Relaxed structures from a DFT study of interstitial O near the interface of SiO2 on Si(111)

They can include metastable forms and reference structures, such as a clean host or a free molecule. Learned potentials proposed many of the starting structures, and made any amorphous part.

A periodic cell (H6O86Si182, charge +1, net moment 1 μB), relaxed in r2SCAN:
274
Lattice="11.5491 0 0 0 13.3358 0 -0.2515 0.7446 30.4363" pbc="T T T"
Si 9.239 10.408 0.447
Si 9.554 3.643 0.546
Si 7.592 0.232 0.627
Si 11.427 0.277 0.66
Si 1.997 3.373 0.721
Si 3.801 6.923 0.726
Si 1.9 10.265 0.725
Si 5.523 10.334 0.667
Si 3.783 0.361 0.755
Si 5.688 3.607 0.795
Si 0.18 6.772 0.763
Si 7.648 6.886 0.833
O 10.389 9.324 0.769
Si 7.452 9.198 1.331
Si 7.656 2.48 1.379
Si 11.472 2.501 1.421
Si 1.843 12.514 1.421
Si 9.519 12.505 1.447
Si 2.016 5.605 1.477
Si 9.66 5.829 1.468
Si 3.751 9.13 1.543
Si 5.673 12.514 1.489
Si 5.708 5.817 1.577
Si 0.205 8.946 1.578
Si 3.866 2.46 1.734
Si 7.616 9.166 3.727
Si 7.655 2.464 3.769
Si 11.48 2.481 3.799
Si 1.901 5.747 3.839
Si 9.601 5.796 3.82
Si 1.85 12.49 3.797
Si 5.691 12.491 3.843
Si 9.546 12.458 3.802
Si 5.701 5.812 3.906
Si -0.025 9.12 3.89
Si 3.792 9.142 3.879
Si 3.804 2.471 4.023
Si 1.836 1.354 4.649
Si 9.566 1.351 4.592
Si 7.661 4.689 4.593
Si 11.505 4.684 4.634
Si 1.889 7.985 4.642
Si 9.543 8.038 4.574
Si 5.735 8.05 4.634
Si 3.766 11.379 4.63
Si 7.621 11.36 4.597
Si 11.485 11.367 4.604
Si 5.758 1.357 4.667
Si 3.803 4.702 4.729
Si 1.841 1.351 7.007
Si 5.738 1.352 7.01
Si 9.561 1.357 6.958
Si -0.052 4.693 6.983
Si 7.653 4.697 6.954
Si 1.876 8.004 6.986
Si 5.726 8.043 6.988
Si 9.549 8.034 6.95
Si 3.775 11.37 6.989
Si 7.636 11.354 6.96
Si 11.479 11.367 6.961
Si 3.796 4.698 7.053
Si 9.567 3.582 7.749
Si 7.655 0.232 7.773
Si 11.466 0.24 7.788
Si 3.789 0.257 7.787
Si 1.861 3.58 7.79
Si 5.744 3.584 7.77
Si 3.805 6.928 7.793
Si 7.64 6.918 7.774
Si 11.483 6.923 7.755
Si 1.846 10.239 7.75
Si 5.711 10.265 7.773
Si 9.562 10.252 7.763
Si 1.858 3.585 10.135
Si 5.742 3.587 10.112
Si 9.561 3.59 10.099
Si -0.058 6.925 10.116
Si 3.795 6.921 10.134
Si 7.632 6.923 10.139
Si 1.836 10.234 10.105
Si 5.71 10.262 10.13
Si 9.56 10.257 10.13
Si 7.639 13.569 10.124
Si 11.457 13.574 10.146
Si 3.784 0.257 10.152
Si -0.079 2.475 10.896
Si 3.81 2.508 10.897
Si 7.659 2.457 10.896
Si 1.871 5.81 10.92
Si 5.706 5.797 10.927
Si 9.572 5.817 10.892
Si 3.775 9.15 10.889
Si 7.641 9.156 10.925
Si 1.846 12.452 10.892
Si 5.716 12.478 10.942
Si -0.081 9.133 10.951
Si 9.536 12.468 10.97
Si -0.079 2.479 13.237
Si 3.817 2.536 13.242
Si 7.666 2.454 13.243
Si 9.583 5.824 13.237
Si 3.764 9.149 13.228
Si 1.831 12.437 13.236
Si 1.878 5.81 13.281
Si 5.691 5.788 13.284
Si -0.099 9.124 13.329
Si 7.641 9.162 13.286
Si 5.708 12.479 13.308
Si 9.503 12.478 13.344
Si 1.892 1.364 13.859
Si 5.719 1.399 14.033
Si -0.052 4.698 14.034
Si 7.669 4.689 13.953
Si 5.699 8.04 13.965
Si 3.77 11.354 14.04
Si 9.579 1.381 14.129
Si 1.87 8.031 14.068
Si 9.514 8.005 14.143
Si -0.115 11.365 14.084
Si 3.772 4.723 14.198
Si 7.592 11.348 14.207
Si 1.924 1.342 16.142
Si 7.686 4.654 16.265
Si 5.684 8.04 16.28
Si 5.705 1.412 16.373
Si -0.031 4.716 16.378
Si 1.871 8.036 16.422
Si 3.732 11.343 16.386
Si 11.365 11.359 16.44
Si 9.599 1.408 16.518
Si 9.469 7.937 16.537
Si 3.761 4.731 16.643
Si 7.542 11.329 16.631
Si 1.762 10.277 17.121
Si 0.064 13.62 17.084
Si 3.796 13.582 17.055
Si 1.801 3.455 17.164
Si 5.795 3.641 17.178
Si 7.441 6.789 17.181
Si -0.044 6.927 17.191
Si 7.604 13.649 17.182
Si 9.613 3.681 17.26
Si 3.845 7.051 17.327
Si 5.55 10.154 17.3
Si 9.488 10.154 17.326
H 3.754 13.615 18.535
O 0.53 0.46 18.663
O 1.485 3.013 18.735
O 6.901 6.47 18.729
O 7.413 0.554 18.8
O 6.131 3.877 18.783
O 1.641 10.321 18.75
O 9.722 3.916 18.895
O 4.121 7.44 18.928
O 5.224 9.849 18.907
O 9.555 9.92 18.968
Si 0.145 6.834 19.527
Si 1.17 1.651 19.563
Si 6.545 5.176 19.676
H 1.179 5.848 19.917
Si 4.518 8.725 19.878
O 10.219 6.298 20.041
O 7.971 11.67 20.029
O 0.574 8.303 20.123
Si 9.508 4.838 20.228
Si 1.595 9.573 20.177
Si 8.015 13.276 20.154
O 2.523 1.13 20.267
Si 8.889 10.385 20.372
O 9.523 13.794 20.357
O 7.914 4.904 20.487
O 3.121 9.189 20.544
O 0.097 1.932 20.728
O 5.286 5.385 20.682
O 5.518 8.484 21.147
O 7.968 9.254 21.057
O 1.096 10.66 21.251
O 10.028 10.762 21.429
O 7.166 13.752 21.403
Si 10.616 0.913 21.451
O 4.76 1.466 21.507
O 10.149 4.19 21.539
Si 3.163 1.518 21.692
Si -0.143 11.317 22.035
O -0.156 12.929 21.953
O 2.705 3.013 22.13
Si 6.689 9.184 22.051
Si 5.165 5.539 22.293
Si 6.002 0.907 22.364
O 1.365 6.875 22.599
O 6.265 10.663 22.557
O 9.982 1.803 22.654
O 6.614 6.132 22.674
O 3.914 6.473 22.765
O 2.651 13.824 22.842
Si 10.422 3.361 22.886
H 0.575 7.265 22.98
O 5.101 4.133 23.091
O 6.622 2.035 23.325
O 0.413 3.416 23.269
O 5.477 13.023 23.255
Si 1.981 3.42 23.532
O 7.074 8.447 23.462
Si 2.526 6.384 23.623
O -0.047 10.863 23.568
Si 5.976 11.614 23.83
Si 7.003 6.926 24.013
Si 5.999 3.278 24.125
O 9.683 4.044 24.131
O 2.414 4.849 24.083
Si 2.269 0.744 24.405
O 8.405 6.358 24.623
O 2.366 2.333 24.664
O 0.741 13.655 24.662
O 7.212 4.078 24.803
O 4.788 11.063 24.767
O 7.273 11.847 24.777
H 9.854 13.101 24.815
O 2.27 10.908 24.914
O 2.344 7.188 25.028
Si 0.689 10.621 24.974
Si 8.628 4.795 25.064
O 5.78 6.643 25.061
O 5.04 2.785 25.326
O 0.551 9.068 25.338
O 3.292 13.268 25.356
Si 3.52 11.678 25.561
Si 11.086 13.104 25.598
Si 1.456 7.984 26.12
O 0.01 11.609 26.057
Si 7.523 12.016 26.367
O 9.088 4.693 26.613
Si 5.718 6.235 26.634
O 8.903 11.23 26.696
O 7.596 13.568 26.812
O 10.876 0.686 26.902
Si 5.069 3.197 26.888
O 5.738 4.667 26.995
O 0.324 7.21 27.005
O 7.069 6.9 27.176
O 2.488 8.625 27.195
O 6.346 11.345 27.228
O 3.737 11.438 27.15
O 4.369 6.798 27.289
O 3.605 3.243 27.54
O 5.906 2.089 27.7
O 8.464 2.462 27.819
O 10.93 3.18 27.812
Si 7.318 1.357 27.937
O 1.532 1.722 27.904
Si 9.417 3.748 27.886
O 10.578 9.457 27.911
Si -0.071 1.668 28.016
Si 3.789 8.11 28.007
O 4.935 9.241 27.97
Si 9.19 10.309 27.99
Si 5.015 10.854 27.961
Si 10.906 7.864 28.139
O 7.994 9.218 28.11
O 9.487 7.089 28.164
Si 7.963 7.614 28.274
Si 2.676 2.571 28.659
O 9.226 4.476 29.329
O 9.065 11.317 29.258
O 7.318 0.74 29.432
O 11.046 1.072 29.459
O 3.421 7.737 29.528
O 5.029 11.348 29.494
O 3.509 1.521 29.588
O 1.998 3.755 29.558
O 0.07 7.657 29.567
O 7.263 7.267 29.674
H 1.633 10.914 29.672
H 5.272 4.369 29.75

A periodic cell (H6O86Si182, charge -2), relaxed in r2SCAN:
274
Lattice="11.5491 0 0 0 13.3358 0 -0.2515 0.7446 30.4363" pbc="T T T"
Si 7.579 12.937 0.331
Si 5.963 10.563 0.415
Si 9.45 3.548 0.546
Si 11.435 0.252 0.704
Si 1.956 3.456 0.745
Si 0.059 6.881 0.735
Si 9.691 10.172 0.729
Si 3.734 0.407 0.795
Si 3.805 6.988 0.776
Si 1.986 10.216 0.763
Si 5.767 3.534 0.865
Si 7.611 6.823 0.889
Si 7.665 2.237 1.387
Si 11.439 2.498 1.401
Si 9.625 5.757 1.422
Si 7.642 9.13 1.366
Si 1.846 12.482 1.429
Si 1.938 5.721 1.457
Si 0.055 9.099 1.508
Si 3.997 9.224 1.475
Si 9.561 12.403 1.462
Si 5.597 12.574 1.538
Si 5.659 5.765 1.597
Si 3.831 2.518 1.739
Si 7.655 2.482 3.746
Si 11.469 2.483 3.789
Si 1.887 5.773 3.829
Si 9.59 5.786 3.797
Si 3.805 9.141 3.811
Si 7.629 9.138 3.751
Si 11.506 9.122 3.849
Si 1.857 12.484 3.804
Si 9.546 12.476 3.811
Si 5.7 5.809 3.923
Si 5.684 12.511 3.87
Si 3.798 2.475 4.032
Si 1.825 1.355 4.64
Si 9.547 1.368 4.594
Si 7.655 4.682 4.603
Si 11.497 4.688 4.618
Si 1.889 8.014 4.607
Si 9.55 8.023 4.579
Si 5.718 8.05 4.632
Si 3.768 11.361 4.626
Si 7.619 11.354 4.582
Si 11.477 11.365 4.596
Si 5.764 1.379 4.673
Si 3.784 4.708 4.72
Si 7.634 11.357 6.949
Si 1.837 1.354 7.002
Si 5.734 1.366 7.013
Si 9.562 1.363 6.958
Si -0.055 4.696 6.974
Si 3.787 4.706 7.048
Si 7.655 4.711 6.959
Si 1.871 8.018 6.961
Si 5.725 8.044 6.987
Si 9.56 8.027 6.956
Si 3.773 11.37 6.986
Si 11.48 11.365 6.957
Si 9.562 3.587 7.748
Si 1.844 10.241 7.749
Si 7.648 0.236 7.765
Si 11.461 0.239 7.783
Si 3.785 0.259 7.78
Si 1.852 3.582 7.784
Si 5.737 3.597 7.767
Si -0.058 6.923 7.755
Si 3.794 6.935 7.782
Si 7.639 6.925 7.78
Si 5.708 10.266 7.769
Si 9.558 10.252 7.754
Si 3.784 0.261 10.148
Si 1.857 3.588 10.133
Si 5.741 3.595 10.111
Si 9.564 3.595 10.098
Si -0.051 6.926 10.117
Si 3.792 6.926 10.127
Si 7.636 6.932 10.145
Si 1.838 10.237 10.105
Si 5.713 10.266 10.128
Si 9.562 10.259 10.126
Si 7.64 13.573 10.118
Si 11.459 13.576 10.142
Si -0.082 2.476 10.895
Si 3.807 2.511 10.894
Si 7.656 2.461 10.89
Si 1.871 5.811 10.921
Si 5.702 5.804 10.923
Si 9.573 5.82 10.891
Si -0.081 9.134 10.946
Si 3.774 9.152 10.886
Si 7.639 9.162 10.927
Si 1.844 12.454 10.889
Si 5.713 12.481 10.937
Si 9.533 12.47 10.963
Si -0.075 2.481 13.238
Si 3.822 2.539 13.243
Si 7.67 2.458 13.239
Si 9.589 5.825 13.237
Si 3.769 9.151 13.227
Si 1.835 12.441 13.235
Si 1.884 5.813 13.284
Si 5.694 5.795 13.283
Si -0.093 9.128 13.326
Si 7.644 9.168 13.29
Si 5.71 12.484 13.306
Si 9.507 12.482 13.339
Si 1.892 1.367 13.859
Si 7.668 4.692 13.947
Si 5.722 1.401 14.03
Si -0.049 4.699 14.036
Si 5.7 8.043 13.969
Si 3.769 11.355 14.037
Si 9.577 1.381 14.127
Si 1.872 8.034 14.067
Si 9.516 8.007 14.135
Si -0.117 11.367 14.076
Si 3.774 4.724 14.2
Si 7.592 11.355 14.204
Si 1.93 1.346 16.143
Si 7.692 4.661 16.261
Si 5.694 8.044 16.288
Si 5.717 1.416 16.374
Si -0.019 4.713 16.384
Si 1.885 8.042 16.425
Si 3.735 11.344 16.386
Si 11.37 11.362 16.435
Si 9.607 1.407 16.523
Si 9.477 7.944 16.529
Si 7.545 11.339 16.631
Si 3.771 4.733 16.654
Si 3.802 13.584 17.046
Si 1.759 10.28 17.12
Si 0.069 13.619 17.085
Si 1.809 3.451 17.174
Si 5.802 3.643 17.179
Si 9.614 3.68 17.247
Si 7.452 6.791 17.178
Si -0.039 6.931 17.182
Si 7.606 13.653 17.196
Si 3.851 7.054 17.334
Si 5.551 10.16 17.296
Si 9.485 10.159 17.315
H 3.763 13.614 18.526
O 6.927 6.469 18.737
O 0.546 13.78 18.669
O 7.417 0.56 18.822
O 1.505 2.995 18.753
O 6.153 3.874 18.788
O 1.622 10.332 18.755
O 9.723 3.914 18.888
O 4.13 7.451 18.941
O 5.227 9.865 18.913
O 9.543 9.921 18.962
Si 0.149 6.838 19.511
Si 1.198 1.626 19.569
Si 6.566 5.174 19.676
H 1.183 5.851 19.902
Si 4.518 8.744 19.88
O 10.227 6.297 20.041
O 7.967 11.674 20.044
O 0.579 8.299 20.131
Si 9.523 4.832 20.22
Si 1.588 9.579 20.176
Si 8.024 13.279 20.171
O 2.558 1.101 20.268
Si 8.879 10.378 20.364
O 9.538 13.788 20.366
O 7.931 4.899 20.501
O 3.116 9.206 20.541
O 5.305 5.389 20.679
O 0.137 1.892 20.751
O 7.962 9.243 21.052
O 5.504 8.523 21.166
O 1.087 10.654 21.264
O 10.019 10.747 21.421
O 7.201 13.757 21.44
Si 10.628 0.899 21.468
O 10.192 4.173 21.512
O 4.782 1.382 21.568
Si 3.182 1.461 21.708
O -0.177 12.904 21.991
O 2.736 2.961 22.139
Si 6.692 9.203 22.063
Si -0.161 11.29 22.054
Si 5.179 5.546 22.29
Si 6.053 0.898 22.432
O 1.346 6.788 22.604
O 6.331 10.7 22.567
O 9.993 1.809 22.656
O 6.612 6.173 22.67
O 3.907 6.456 22.752
O 2.631 13.767 22.836
Si 10.445 3.367 22.878
H 0.575 7.208 22.993
O 5.137 4.141 23.083
O 0.438 3.394 23.265
O 6.649 2.069 23.351
O 5.606 13.033 23.385
Si 2.006 3.372 23.536
O 7.051 8.471 23.48
Si 2.529 6.333 23.624
O -0.094 10.799 23.574
Si 6.051 11.579 23.901
Si 6.997 6.945 24.026
O 9.709 4.098 24.093
O 2.459 4.795 24.08
Si 6.03 3.318 24.152
Si 2.26 0.686 24.407
O 8.423 6.407 24.596
O 2.375 2.275 24.66
O 4.79 11.011 24.726
O 0.733 13.604 24.671
O 7.256 4.128 24.789
O 2.257 10.867 24.815
O 7.33 11.703 24.89
H 9.856 13.052 24.886
O 2.337 7.132 25.021
Si 0.684 10.557 24.964
Si 8.673 4.85 25.056
O 5.785 6.624 25.072
O 0.567 9.001 25.317
O 3.296 13.204 25.328
O 5.058 2.859 25.351
Si 3.506 11.605 25.511
Si 11.102 13.056 25.648
Si 1.425 7.893 26.125
O 0.029 11.547 26.061
Si 7.501 11.963 26.498
O 9.195 4.815 26.58
Si 5.727 6.243 26.664
O 7.51 13.539 26.818
Si 5.09 3.233 26.934
O 0.274 7.078 26.946
O 10.937 13.978 26.945
O 5.833 4.675 27.028
O 8.9 11.298 26.97
O 3.659 11.329 27.086
O 7.032 7.014 27.18
O 2.424 8.508 27.231
O 6.265 11.285 27.243
O 8.397 2.563 27.338
O 4.323 6.701 27.285
O 3.624 3.318 27.576
O 5.877 2.073 27.713
O 10.58 9.32 27.717
Si 7.36 1.446 27.842
O 10.877 3.146 27.815
Si 9.376 3.751 27.811
O 4.911 9.139 27.801
O 1.544 1.815 27.881
Si 4.925 10.751 27.933
Si 3.765 8.028 28.015
Si -0.049 1.669 28.052
Si 10.872 7.758 28.091
Si 9.303 10.245 28.133
O 9.431 7.031 28.201
O 8.038 9.233 28.288
Si 7.929 7.622 28.352
Si 2.674 2.643 28.693
O 9.077 4.323 29.296
O 7.685 1.17 29.376
O 11.114 1.057 29.487
O 0.038 7.635 29.523
O 9.619 10.996 29.51
O 4.768 11.122 29.471
O 3.469 1.568 29.614
O 1.981 3.829 29.572
O 3.468 7.729 29.552
O 7.192 7.223 29.708
H 1.666 10.935 29.706
H 5.306 4.327 29.82
O 6.949 12.203 30.029

A periodic cell (H6O86Si182, charge -2), relaxed in r2SCAN:
274
Lattice="11.5491 0 0 0 13.3358 0 -0.2515 0.7446 30.4363" pbc="T T T"
Si 8.992 10.454 0.349
Si 6.051 10.496 0.391
Si 9.556 3.636 0.555
Si 7.631 0.348 0.703
Si 11.438 0.254 0.693
Si 1.952 3.492 0.737
Si 0.043 7.04 0.746
Si 3.776 0.378 0.772
Si 5.647 3.626 0.842
Si 3.767 7.045 0.771
Si 1.85 10.203 0.758
Si 7.624 6.801 0.907
Si 11.466 2.494 1.418
Si 7.644 2.562 1.44
Si 3.928 9.302 1.419
Si 11.336 9.275 1.445
Si 1.855 12.475 1.4
Si 9.509 12.482 1.445
Si 1.897 5.781 1.453
Si 9.666 5.817 1.453
Si 5.709 12.555 1.454
Si 5.627 5.829 1.597
Si 7.575 9.031 1.559
Si 3.802 2.492 1.741
Si 7.653 2.482 3.813
Si 11.477 2.481 3.802
Si 1.88 5.782 3.824
Si 9.601 5.794 3.822
Si 3.804 9.141 3.774
Si 11.499 9.121 3.779
Si 9.558 12.441 3.8
Si 1.857 12.48 3.781
Si 5.703 12.475 3.813
Si 5.693 5.814 3.926
Si 7.645 9.095 3.887
Si 3.796 2.477 4.033
Si 1.83 1.342 4.64
Si 9.562 1.338 4.588
Si 7.656 4.701 4.613
Si 11.502 4.685 4.63
Si 1.876 8.026 4.584
Si 9.597 8.016 4.633
Si 7.627 11.345 4.598
Si 11.491 11.341 4.585
Si 3.773 11.356 4.597
Si 5.748 1.341 4.655
Si 3.777 4.712 4.715
Si 5.692 8.045 4.665
Si 1.877 8.016 6.944
Si 11.488 11.358 6.947
Si 1.841 1.346 7.002
Si 5.737 1.35 7.003
Si 9.565 1.353 6.956
Si -0.049 4.692 6.984
Si 3.786 4.703 7.046
Si 7.655 4.704 6.969
Si 5.708 8.033 7.01
Si 9.58 8.014 6.991
Si 3.782 11.365 6.965
Si 7.641 11.353 6.961
Si 9.568 3.579 7.747
Si 1.853 10.236 7.738
Si 3.789 0.248 7.774
Si 7.652 0.23 7.769
Si 11.466 0.229 7.779
Si 1.857 3.572 7.785
Si 5.735 3.585 7.757
Si -0.038 6.917 7.771
Si 3.782 6.926 7.798
Si 7.639 6.922 7.782
Si 9.569 10.247 7.759
Si 5.709 10.262 7.769
Si 3.79 0.252 10.143
Si 1.864 3.58 10.134
Si 5.744 3.584 10.105
Si 9.57 3.587 10.098
Si -0.035 6.915 10.127
Si 3.793 6.915 10.139
Si 7.638 6.92 10.145
Si 1.847 10.23 10.095
Si 5.717 10.26 10.127
Si 9.571 10.252 10.127
Si -0.084 13.568 10.139
Si 7.646 13.569 10.121
Si -0.074 2.467 10.891
Si 3.812 2.5 10.891
Si 7.661 2.456 10.887
Si 1.879 5.798 10.934
Si 5.707 5.793 10.923
Si 9.581 5.813 10.886
Si -0.07 9.127 10.943
Si 3.78 9.144 10.884
Si 7.646 9.153 10.92
Si 1.852 12.446 10.882
Si 5.719 12.474 10.934
Si 9.54 12.463 10.96
Si -0.067 2.473 13.234
Si 3.829 2.531 13.24
Si 7.676 2.452 13.237
Si 9.595 5.817 13.233
Si 3.776 9.143 13.225
Si 1.843 12.432 13.229
Si 1.893 5.801 13.292
Si 5.702 5.783 13.283
Si -0.084 9.119 13.322
Si 7.651 9.157 13.283
Si 5.716 12.476 13.301
Si 9.515 12.474 13.335
Si 1.9 1.357 13.853
Si 7.677 4.683 13.946
Si 5.729 1.393 14.024
Si -0.043 4.689 14.032
Si 5.708 8.032 13.961
Si 3.778 11.346 14.031
Si 9.586 1.374 14.118
Si 1.881 8.024 14.064
Si 9.525 7.999 14.13
Si -0.107 11.359 14.068
Si 3.784 4.713 14.201
Si 7.599 11.345 14.192
Si 1.941 1.337 16.138
Si 7.702 4.651 16.26
Si 5.703 8.034 16.281
Si 5.727 1.408 16.367
Si -0.014 4.705 16.378
Si 1.895 8.033 16.422
Si 3.746 11.335 16.378
Si 11.382 11.355 16.425
Si 9.617 1.401 16.511
Si 9.486 7.936 16.525
Si 7.554 11.327 16.616
Si 3.781 4.724 16.652
Si 3.814 13.575 17.041
Si 1.77 10.272 17.111
Si 0.076 13.612 17.072
Si 1.815 3.445 17.164
Si 5.811 3.633 17.175
Si 9.623 3.671 17.247
Si 7.461 6.783 17.173
Si -0.029 6.922 17.178
Si 7.619 13.642 17.174
Si 3.862 7.044 17.329
Si 5.561 10.15 17.288
Si 9.496 10.154 17.302
H 3.779 13.602 18.522
O 1.498 2.996 18.742
O 6.932 6.462 18.732
O 1.64 10.323 18.746
O 0.541 13.777 18.66
O 7.435 0.547 18.801
O 6.16 3.864 18.786
O 9.732 3.901 18.89
O 4.144 7.44 18.937
O 5.24 9.854 18.906
O 9.554 9.93 18.952
Si 0.159 6.828 19.508
Si 1.192 1.626 19.555
Si 6.573 5.166 19.67
H 1.194 5.847 19.909
Si 4.533 8.734 19.874
O 10.238 6.287 20.038
O 0.589 8.293 20.123
O 7.962 11.667 20.052
Si 9.529 4.824 20.218
Si 1.602 9.57 20.167
Si 8.03 13.274 20.156
O 2.553 1.105 20.252
Si 8.888 10.377 20.355
O 9.549 13.766 20.357
O 7.937 4.894 20.496
O 3.13 9.195 20.536
O 0.134 1.889 20.743
O 5.315 5.379 20.679
O 7.98 9.232 21.037
O 5.519 8.515 21.162
O 1.099 10.648 21.25
O 10.029 10.746 21.412
O 7.202 13.787 21.408
Si 10.634 0.887 21.458
O 4.779 1.428 21.534
O 10.185 4.169 21.52
Si 3.178 1.48 21.686
Si -0.147 11.284 22.04
O -0.161 12.899 21.985
O 2.717 2.975 22.12
Si 6.714 9.191 22.053
Si 5.187 5.532 22.289
Si 6.039 0.907 22.391
O 9.991 1.792 22.646
O 1.367 6.842 22.627
O 6.362 10.686 22.566
O 6.623 6.143 22.68
O 3.924 6.451 22.752
O 2.645 13.781 22.818
Si 10.435 3.349 22.877
H 0.623 7.303 23.023
O 5.126 4.127 23.084
O 0.425 3.385 23.273
O 5.558 13.018 23.294
O 6.635 2.046 23.352
Si 1.996 3.377 23.524
O 7.086 8.45 23.464
Si 2.548 6.346 23.628
O -0.077 10.787 23.559
Si 6.048 11.601 23.866
Si 7.013 6.932 24.024
Si 6.013 3.294 24.15
O 9.688 4.053 24.103
O 2.443 4.804 24.063
Si 2.276 0.692 24.39
O 2.381 2.282 24.646
O 8.427 6.373 24.607
O 4.806 11.019 24.706
O 0.753 13.603 24.663
O 7.233 4.1 24.804
O 2.275 10.875 24.802
Si 0.705 10.548 24.946
O 7.318 11.818 24.851
H 9.877 13.052 24.862
O 2.395 7.127 25.04
Si 8.655 4.813 25.061
O 5.801 6.648 25.078
O 5.039 2.83 25.345
O 0.609 8.986 25.286
O 3.317 13.213 25.309
Si 3.525 11.614 25.495
Si 11.118 13.046 25.63
O 0.044 11.536 26.041
Si 1.476 7.907 26.124
Si 7.503 11.992 26.468
O 9.153 4.748 26.592
Si 5.734 6.253 26.665
Si 5.056 3.232 26.919
O 8.912 11.303 26.866
O 7.504 13.542 26.904
O 10.945 13.961 26.934
O 5.78 4.68 27.008
O 0.347 7.087 26.97
O 3.678 11.344 27.071
O 7.069 6.946 27.202
O 2.471 8.569 27.209
O 6.276 11.26 27.174
O 4.361 6.773 27.297
O 8.405 2.515 27.571
O 3.588 3.315 27.554
O 10.609 9.32 27.617
O 5.854 2.098 27.724
O 10.899 3.141 27.782
O 1.541 1.779 27.916
Si 9.399 3.741 27.85
Si 4.947 10.822 27.948
Si 7.298 1.42 27.951
Si -0.056 1.655 28.043
Si 3.773 8.074 28.046
O 4.914 9.204 27.968
Si 9.328 10.241 28.018
Si 10.912 7.785 28.078
O 9.482 7.029 28.181
O 8.071 9.218 28.154
Si 7.978 7.619 28.327
Si 2.667 2.641 28.695
O 9.173 4.387 29.319
O 9.658 10.965 29.411
O 4.841 11.364 29.442
O 7.438 1.019 29.487
O 11.056 1.077 29.478
O 0.037 7.732 29.531
O 3.5 1.589 29.605
O 1.976 3.831 29.571
O 3.409 7.698 29.552
O 7.257 7.288 29.712
H 1.589 10.957 29.697
H 5.263 4.373 29.79
O 7.275 11.57 29.993
